First-principles data

1. cubic Ir (space group Fm-3m, #225), ledge along [1-10] on the (110)-oriented surface, no reconstruction, monolayer-high, from the (3 3 -1) vicinal surface with 5.8 Å wide terraces: RPBE on rescaled PBEsol geometries (remark: rough, as it depends on the slab's thickness; such dipoles came out smaller than the few measured ones) step dipole moment per repeat unit (positive when it reduces the work function) -0.055 D
2. Cu(111) (clean surface), F atom (bonded to Si; one of 3 alike) of intact adsorbed SiF3, coverage 1.14 × 10¹⁴ cm⁻²: r2SCAN ΔSCF on r2SCAN+rVV10 geometries (remark: not checked against measurements) ΔBE(F 1s) vs. F bonded to H in HF(g) (adsorbate-free surface work function Φ added) -3.92 eV, F 1s BE shift, initial-state part (adsorbate-free surface WF added, reference: F bonded to H in gas-phase HF) -0.03 eV, F 1s BE shift due to final-state effects, referenced to F bound to H in HF vapor (WF of the adsorbate-free surface added to the BE) -3.89 eV
3. NO on Ge(100)(2×1) with a single OH and a single H on each dimer, the OH groups aligned on one side of the row, coverage 0.78 per nm², reacted: its N on 2 Ge, inserted into a surface bond, and in the surface 1 Ge-Ge bond opened: RPBE-D3//r2SCAN+rVV10 (remark: not checked against measurements; other products may be lower) reaction energy for chemisorption from the gas, with reaction at the surface (negative = exothermic) -0.60 eV
4. amorphous In-Ga-Zn oxide (In:Ga:Zn = 2:1:1), O atom (bonded to 2 Ga; to 1 In and 2 Ga without the defect; 2.58 Å from the defect) at an O vacancy with one H 3.7 Å away (charge -1; as H on metal; the missing O was bonded to 1 In, 1 Ga and 1 Zn; the metals nearest to the vacant site are In at 2.2 Å, In at 2.6 Å, Ga at 3.3 Å, Zn at 3.6 Å and Ga at 3.8 Å): r2SCAN meta-GGA (remark: such values missed their lab check; a learned potential made the glass; it may ionize in a larger cell; metals trap two of the electrons, and in HSE06 such forms are almost never as stable as charge +1; includes a lasting rearrangement of the glass) ¹⁷O quadrupole coupling constant (C_Q) 4.28 MHz, EFG asymmetry parameter η 0.85
5. AlN(0001), with OH on three in four of the top Al atoms and H2O on the rest, Cl atom (bonded to Zr; accepting an H bond from O; one of 4 alike) of intact adsorbed ZrCl4, coverage 1.00 per nm²: r2SCAN ΔSCF on r2SCAN+rVV10 geometries (remark: its lab check passed, but had no case like this; the slab has an unscreened polarization field; the surface is metastable, as it has a lower form; partly dissociated, with a bond stretched by over 18%; the slab's own field lowers the top's lines by roughly 0.55 eV against the substrate's; a bond of the surface opens) binding energy Eb of the chlorine 2p3/2 level with respect to the vacuum level of the surface without adsorbates (calibrated to one measured line) 202.72 eV
6. single oxygen vacancy near the interface between (100)-oriented orthorhombic HfO2 and the amorphous SiO2 beneath it, 3.0 Å into the orthorhombic HfO2 from interface 2, at a site bonded to 4 Hf, Fermi level at the VBM of orthorhombic HfO2, against O2 molecules: HSE06 hybrid DFT (remark: one site in one model; the defect moves or rebonds away from this site; a nearby site is lower; a lower state of another sort isn't counted; not checked against measurements) E^f (q = +2) -2.35 eV
7. amorphous oxide of In and Ga in the atomic ratio 1:5, O atom (neighbours Ga at 1.84 Å (which has 4 O), Ga at 1.89 Å (4 O), In at 2.10 Å (6 O)), no defects, quench #2, broadening = 1 eV, energy calibrated to expt. ZnO peak: LAK with a full core hole on r2SCAN geometries (remark: not checked against measurements; a learned potential made the glass) O K-edge absorption intensity at the top of peak 1 of 3 (as a cross section) 1.07 Mb, σ_peak (O K-edge, 2nd of 3 peaks) 0.87 Mb, O K-edge XAS peak height (absolute cross section, 3rd of 3 peaks) 0.39 Mb
8. clean 2×1-reconstructed Si(001), reaction GeH3SiH3(g) → GeH2SiH3* + H* (dissociative adsorption) at neighbouring atoms of two dimers in one row (bare Si and bare Si), cell area 2.36 nm²: rev-vdW-DF2//r2SCAN+rVV10 (remark: not checked against measurements) reactant adsorption energy (negative if bound) -0.71 eV, reaction energy ΔE (separated reactants → product) -2.15 eV, reaction energy from the separated reactants to the product, at the best site found -2.19 eV
9. rutile SnO2 (space group P42/mnm, #136), aluminum–aluminum complex (Al_Sn–Al_Sn), global-minimum configuration found for each charge state: DD-r2SCAN (remark: the pair may not be bound; not checked against measurements) (−1/−2) level relative to the valence band maximum 2.24 eV, pressure coefficient of the (-1/-2) charge transition level with respect to the valence band edge 0 meV/GPa, pressure coefficient of the (-1/-2) transition level relative to the conduction band, as depth below the CBM 54 meV/GPa
10. formerly bare c-TaN(100) after exchanging 10.4 N per nm² for O at 2 O per N, reaction N(surface) + 2 H2O(g) → 2 O(surface) + NH3(g) + 1/2 H2(g), 0.77 nm² supercell: RPBE//r2SCAN+rVV10 (remark: not checked against measurements; a rebuilt layer, which a real surface needn't reach; r2SCAN+rVV10's magnetism here may be an artefact; the slab may be too thin; the starting surface has a lower form) mean ΔE_rxn from zero up to this coverage -2.30 eV, mean reaction energy between 7.8 nm⁻² and this coverage -1.66 eV
11. gaseous Zr(OMe)4(NHMe2), name: (dimethylamine)tetramethoxozirconium: PBE0-D3(BJ)//ωB97X-D3(BJ) (remark: not checked against measurements) vertical ionization energy 8.61 eV
12. HfO2(-111) (monoclinic, hydroxylated, 2.3 terminal OH nm⁻² + 2.3 bridging OH nm⁻²), O atom (in MoO2; bonded to Mo, and to Hf of the surface) of the adsorbed product of the step O-H* + O-MoO2Cl* → (O)2MoO2* + HCl (earlier: MoO2Cl2 binds at O-H and loses Cl as HCl), coverage 0.76 × 10¹⁴ cm⁻²: HSE06 ΔSCF on r2SCAN+rVV10 geometries (remark: not checked against measurements; the product may have lower forms) O 1s XPS chemical shift referenced to the O atom bonded to Mo in the free MoO2Cl2 molecule -3.16 eV
13. Si2N2O, recoil event initiated on the oxygen sublattice, sinoite structure, axes c < b < a, PKA bonded to 2 Si, 200-atom supercell, 0 K, recoil about 3° off the line of one of its bonds, towards that neighbour, 3° from the nearest bond direction, 84° from the c axis, impact parameter 0.1 Å to the Si atom 1.6 Å ahead: r2SCAN molecular dynamics (remark: this method missed its lab check in oxides; the pseudopotentials are a few % off in the closest collision; a lower window of damage may have been missed; from the kinematics of one head-on collision with a free atom) threshold Xe ion energy for any lasting displacement damage 127 eV, minimum incident electron energy to transfer the threshold displacement energy (any surviving defect) 281 keV
14. 3C-SiC (space group F-43m), interstitial P, charge +5: HSE06 (partly with r2SCAN force constants) + T-matrix (remark: not checked against measurements; the defect's scattering is probably a little low; a charged defect's resonance can depend on the cell's size) lowest frequency of resonant phonon scattering, identified from phase shifts, sharp or broad 7.7 THz
15. amorphous phase of As2Se3, one H2 molecule, at the bottleneck of one simulation cell, centered 1.98 Å from the nearest atom of the unperturbed glass, shortest guest–host contact H···Se 2.56 Å: r2SCAN+rVV10 (remark: a learned potential made the glass) hop distance over the barrier 5.2 Å, max net atomic shift over the hop (glass atoms only) 1.0 Å, barrier height of that single hop above the higher of its two minima, at coarser numerical settings 0.29 eV, migration energy Em for that individual jump from its deeper side, computed with coarser settings 0.50 eV
16. gas-phase reaction MoO2F2 + HN(CH3)2 → MoO2(N(CH3)2)F + HF: transition-state theory with Eckart tunneling on r2SCAN-D4//ωB97X-D3(BJ) (remark: the same calculation in ωB97M-V missed its lab check on rates) log₁₀[k∞(100 °C)/(cm³ molec⁻¹ s⁻¹)] -17.3, log₁₀[k∞(200 °C)/(cm³ molec⁻¹ s⁻¹)] -16.7, log₁₀[k∞(300 °C)/(cm³ molec⁻¹ s⁻¹)] -16.3, log₁₀[k∞(400 °C)/(cm³ molec⁻¹ s⁻¹)] -16.0